We ran r²SCAN on a vacancy of O next to interstitial H in beta-Ga2O3 [C2/m] (charge +1, on the O site with 3 Ga at 1.84 to 1.94 Å, atom: Ga with 5 O at 1.90 to 2.02 Å, 2.1 Å from the defect) (remark: the H fills the vacancy) and found that its net Bader charge on Ga in the ground state is 1.94 e and its change in Ga Bader charge relative to the perfect crystal is -0.06 e.
When a complex of a nitrogen vacancy and boron replacing gallium in GaN (gallium(III) nitride) (charge +3, atom: Ga with 3 N at 1.86 to 1.87 Å, 2.3 Å from the defect) is calculated with r²SCAN, the net Bader charge on Ga in the ground state is 1.50 e and the change in Ga Bader charge relative to the perfect crystal is -0.11 e.
When a surface Ga atom (bonded to 4 O, and to O of the adsorbate; 1.1 Å below the adsorbate-free surface's top heavy atom) beside the adsorbed product of the step O-WF5* + H2O → O-WF4(OH)* + HF (earlier: WF6 binds at O-H and loses F as HF) on amorphous InGaZnO4 with 6.9 OH per nm² (coverage 0.86 per nm²) is calculated with r2SCAN on r2SCAN+rVV10 geometries (remark: one small patch, and a learned potential made the glass; the surface is metastable, as it has a lower form; the product may have lower forms), the Ga Bader charge (ground state) is 1.95 e and the q_Bader(Ga) with the core hole (hole charge included) is 2.36 e.